Simulation summary

Calculations on La$_{4}$Mg$_{4}$N$_{4}$SO$_{3}$ [No. 8] (biaxially strained by +1.5% in the (001) plane) with PBEsol yield a strain energy of 2.000 meV atom⁻¹ and a mean in-plane normal stress in the tension-positive convention of 1.277 GPa. Calculations on Cu$_{5}$Ti$_{3}$ [No. 123] with PBEsol yield a density of states N(E) averaged over approximately E$_{F}$ ± 0.2 eV of 0.688 states/eV per atom, a spin polarization around the Fermi energy of -6.27 % and a maximum local spin moment of 0.261 Bohr magnetons. Calculations on Cd6SnS3Se4 [Cm] (+1% biaxial strain in the (001) plane) with PBEsol yield a mean atomic volume of 21.9 Å3/atom. Calculations on Cu2Fe5Pd [Imm2] with HISS yield a density of states N(E) averaged over approximately E$_{F}$ ± 0.2 eV of 0.268 states/eV per atom, a spin polarization around the Fermi energy of -21.84 % and a maximum local spin moment of 3.325 Bohr magnetons. With HSE06, we obtain for KLiCdSe2 [C2/m] an enthalpy of formation of -1.14 eV/atom. Calculations on ordered Sn$_{0.5}$Si$_{6.5}$Pb [No. 111] with MACE-MPA-0 (machine-learned potential) yield an enthalpy of formation of 0.20 eV/atom. Calculations on ordered Fe$_{2}$In$_{0.5}$Ga$_{0.5}$N [No. 187] with PBEsol yield a bulk modulus B$_{0}$ of 190 GPa. Calculations on potassium astatide [No. 225] with r2SCAN yield a mean atomic volume of 48.2 Å3/atom. In the lab, CoNi (Fm-3m) shows a saturation moment per atom of 1.2 μB (extrapolated to 0 K and infinite field, magnetic induction). With HSE06, we obtain for CoNi [R-3m] a magnetization M of 1.49 μB per atom. With rev-vdW-DF2, we obtain for MoWNbS$_{6}$ [No. 156] an enthalpy of formation of -1.09 eV/atom. Calculations on K2SrNb2O7 [I4/mmm] with PBEsol yield a C$_{13}$ of 44.64 GPa, a C$_{33}$ of 136.6 GPa, a C$_{44}$ of 33.29 GPa, a ν (Hill average) of 0.263, a longitudinal sound speed in the polycrystalline material of 6.330 km/s and an isotropic aggregate V$_{S}$ of 3.587 km/s. Calculations on TaLaBa$_{2}$O$_{6}$ [No. 14] with PBEsol yield a mean atomic volume of 15.9 Å3/atom. With rVV10, we obtain for IrMnO$_{4}$ [No. 26] (remark: doubtful: differences from other cells or methods may come from unequal k-meshes, smearings or other settings) a spin polarization around the Fermi energy of 34.63 %. With rMS-RPBEl, we obtain for CuAu$_{2}$ [No. 69] (ordered I4mm structure) a density of states N(E) averaged over approximately E$_{F}$ ± 0.4 eV of 0.287 states/eV per atom. With HSE06, we obtain for Cd$_{2}$HgS$_{2}$Se [No. 156] a calculated band-gap energy of 0.96 eV. Measurements on unstrained CsBi4Te6 (C2/m) find a band gap of 0.08 eV (approximate). With HSEsol, we obtain for caesium bismuth telluride [No. 12] (biaxially strained by -1% in the (100) plane) a calculated band-gap energy of 0.72 eV.